DFT results

monoclinic Br7Pb3Rb (#12)
functional: r2SCAN+rVV10
mean Bader charge (Rb): 0.87 e
mean Bader charge (Pb): 1.21 e
mean Bader charge (Br): -0.64 e

monoclinic IrSn3Sr3 (#12)
functional: r2SCAN meta-GGA
mean Bader charge (Sr): 1.35 e
mean Bader charge (Ir): -1.57 e
mean Bader charge (Sn): -0.82 e

Li2SrCaI6 (R3)
functional: r2SCAN+rVV10
mean Bader charge (Li): 0.91 e
mean Bader charge (Sr): 1.55 e
mean Bader charge (Ca): 1.53 e
mean Bader charge (I): -0.82 e

YbPdPb (P-62m)
functional: r2SCAN meta-GGA
mean Bader charge (Yb): 1.39 e
mean Bader charge (Pd): -1.01 e
mean Bader charge (Pb): -0.38 e

tetragonal Fe2TiZn (#123)
functional: r2SCAN meta-GGA
mean Bader charge (Ti): 1.26 e
mean Bader charge (Fe): -0.42 e
mean Bader charge (Zn): -0.42 e

monoclinic Ca2Fe7O11 (#12)
functional: r2SCAN+U
mean Bader charge (Ca): 1.58 e
mean Bader charge (Fe): 1.68 e
mean Bader charge (O): -1.36 e

orthorhombic AgAsPd2 (#63)
functional: r2SCAN meta-GGA
mean Bader charge (Pd): -0.13 e
mean Bader charge (Ag): 0.15 e
mean Bader charge (As): 0.10 e

monoclinic C2H3ClCu2N4S (#15)
functional: r2SCAN+rVV10
mean Bader charge (Cu): 0.71 e
mean Bader charge (C): 0.37 e
mean Bader charge (N): -0.48 e
mean Bader charge (H): 0.09 e
mean Bader charge (S): 0.16 e
mean Bader charge (Cl): -0.67 e

monoclinic La4Sb3Se (#13)
functional: r2SCAN+rVV10
mean Bader charge (La): 1.59 e
mean Bader charge (Sb): -1.65 e
mean Bader charge (Se): -1.42 e

In2WO6 (P212121)
functional: r2SCAN meta-GGA
mean Bader charge (In): 2.05 e
mean Bader charge (W): 3.17 e
mean Bader charge (O): -1.21 e

monoclinic CrCuKSSe2 (#11)
functional: r2SCAN meta-GGA
mean Bader charge (K): 0.82 e
mean Bader charge (Cu): 0.42 e
mean Bader charge (Cr): 1.34 e
mean Bader charge (Se): -0.80 e
mean Bader charge (S): -0.98 e

orthorhombic CNb2 (#60)
functional: r2SCAN meta-GGA
mean Bader charge (Nb): 0.99 e
mean Bader charge (C): -1.98 e

cubic ordered Sr0.75Ca0.25Au (#229)
functional: r2SCAN meta-GGA
mean Bader charge (Sr): 1.35 e
mean Bader charge (Ca): 1.40 e
mean Bader charge (Au): -1.36 e

orthorhombic Cu2Er2O5 (#33)
functional: r2SCAN+U
mean Bader charge (Er): 2.20 e
mean Bader charge (Cu): 1.12 e
mean Bader charge (O): -1.33 e

monoclinic Ag5Ga6Mg (#12)
functional: r2SCAN meta-GGA
mean Bader charge (Mg): 1.57 e
mean Bader charge (Ag): -0.26 e
mean Bader charge (Ga): -0.05 e

triclinic Hg2SSe2Tl2 (#2)
functional: r2SCAN+rVV10
mean Bader charge (Tl): 0.59 e
mean Bader charge (Hg): 0.41 e
mean Bader charge (Se): -0.58 e
mean Bader charge (S): -0.83 e

K3LiNp2Te6 (C2/m)
functional: r2SCAN+rVV10
mean Bader charge (K): 0.79 e
mean Bader charge (Li): 0.91 e
mean Bader charge (Np): 1.74 e
mean Bader charge (Te): -1.13 e

orthorhombic Al2Sc3Zr3 (#47)
functional: r2SCAN meta-GGA
mean Bader charge (Sc): 1.11 e
mean Bader charge (Zr): 0.02 e
mean Bader charge (Al): -1.68 e

cubic HIn2Pd6 (#225)
functional: r2SCAN meta-GGA
mean Bader charge (Pd): -0.27 e
mean Bader charge (In): 0.85 e
mean Bader charge (H): -0.09 e

tetragonal Al4Ge2LaRh (#123)
functional: r2SCAN meta-GGA
mean Bader charge (La): 1.44 e
mean Bader charge (Rh): -4.46 e
mean Bader charge (Al): 1.69 e
mean Bader charge (Ge): -1.86 e

tetragonal H4Na4PdPt (#123)
functional: r2SCAN meta-GGA
mean Bader charge (Na): 0.82 e
mean Bader charge (Pd): -0.58 e
mean Bader charge (Pt): -0.73 e
mean Bader charge (H): -0.49 e

VRh4Zn3 (R-3m)
functional: r2SCAN meta-GGA
mean Bader charge (V): 1.31 e
mean Bader charge (Rh): -0.64 e
mean Bader charge (Zn): 0.42 e

C14H20MnN2O14 (P-1)
functional: r2SCAN+U+rVV10
mean Bader charge (N): 0.35 e
mean Bader charge (H): 0.43 e
mean Bader charge (Mn): 1.61 e
mean Bader charge (C): 0.28 e
mean Bader charge (O): -1.06 e

cubic C18Mn13Y10 (#217)
functional: r2SCAN meta-GGA
mean Bader charge (Y): 1.86 e
mean Bader charge (Mn): 0.59 e
mean Bader charge (C): -1.45 e